Calculated properties

With r²SCAN+rVV10, we obtain for a sheet of 1T-TiTe2 in P-3m1 (3 layers) a density of states within about 0.2 eV of the Fermi level of 0.405 states/eV per atom.

Calculations on a (10-10)-oriented In₅PtY₃ surface in No. 189 (film thickness 12.8 Å) with HSE06 yield a density of states within about 0.2 eV of the Fermi level of 0.393 states/eV per atom.

Calculations on a film, in (001) orientation, of ZrSc₂Mg₂ (thickness ≈ 11 Å, indices referred to the ordered cell) with HSE06 yield a density of states within about 0.2 eV of the Fermi level of 0.641 states/eV per atom.

With TM, we obtain for a film, in (010) orientation, of Rh₅V (~11 Å thick, outermost Rh replaced by Ru) a density of states within about 0.2 eV of the Fermi level of 1.093 states/eV per atom.

Calculations on the (110) surface of Ir2O2F3 in C2/c (8.7 Å film) with PBEsol yield a density of states within about 0.2 eV of the Fermi level of 0.722 states/eV per atom.

With HSE06, we obtain for a (10-10)-oriented Mo₃W₂Ta₄ surface in No. 164 (film thickness 7.8 Å) a density of states within about 0.2 eV of the Fermi level of 0.695 states/eV per atom.

With r²SCAN+D3(BJ), we obtain for a 2D sheet of ReWS₂Se₂ in No. 8 (N = 2 layers) a density of states within about 0.2 eV of the Fermi level of 0.450 states/eV per atom.

Calculations on a (010)-oriented Al₄Cu₂Ti₃ surface in No. 12 (film thickness 6.4 Å) with PBEsol yield a density of states within about 0.2 eV of the Fermi level of 0.910 states/eV per atom.

With vdW-DF2, we obtain for a (001)-oriented Pd₂Co surface in No. 12 (film thickness 17.8 Å) a density of states within about 0.2 eV of the Fermi level of 0.972 states/eV per atom, a spin polarisation near the Fermi level of -74.86 % and a largest spin moment on one atom of 1.974 μB.

Calculations on a (010)-oriented IrV₉ surface in No. 12 (film thickness 8.4 Å) with HSE06 yield a density of states within about 0.2 eV of the Fermi level of 0.794 states/eV per atom.

With r2SCAN, we obtain for a (001)-oriented Pd₄W surface in No. 87 (film thickness 9.6 Å) a density of states within about 0.2 eV of the Fermi level of 0.816 states/eV per atom.

With r2SCAN, we obtain for a (10-10) slab of Cu₅Si (pentacopper silicide) in No. 189 (film thickness 15.2 Å) a density of states within about 0.2 eV of the Fermi level of 0.337 states/eV per atom.